* amorphous HfO2 with 6.7 OH/nm², reaction O-H* + Hf(NMe2)4 → O-Hf(NMe2)3* + HNMe2 (Hf(NMe2)4 = tetrakis(dimethylamido)hafnium) at a full inhibitor layer of dichlorodimethylsilane (bound by SiMe2Cl2 + H* → SiC2H6Cl* + HCl; 3.3 per nm²), 1.19 nm² cell: r²SCAN+rVV10 (remark: one patch of a glass that a learned potential made) transition-state Bader charge of the reacting O atom -1.25 e, transition-state Bader charge of the reacting H atom 0.57 e, transition-state Bader charge of the reacting Hf atom 2.42 e, transition-state Bader charge of the reacting N atom -1.24 e
* amorphous SiO2 with 4.1 OH per nm², reaction AlH3(NMe3) → AlH3* + NMe3 (AlH3(NMe3) = trihydrido(trimethylamine)aluminium), 1.45 nm² cell: r²SCAN+rVV10 (remark: one patch of a glass that a learned potential made; the saddle may be that of another motion; the slab has a lower form) transition-state Bader charge of the reacting O atom -1.51 e, transition-state Bader charge of the reacting Al atom 2.35 e, transition-state Bader charge of the reacting N atom -1.04 e